α-cristobalite SiO2(101) with 4.9 single silanols per nm², band of the Si-O stretch of OH bonded to Hf and Si (one mode per cell) at the reacting site after the step O-H* + HfI4 → O-HfI3* + HI, 1.6 nm² cell by DFT (PBEsol) (remark: not checked against measurements; the product may have lower forms; less sure, as it couples to atoms that were held) => infrared intensity (per cell, field normal to the surface) 36 km/mol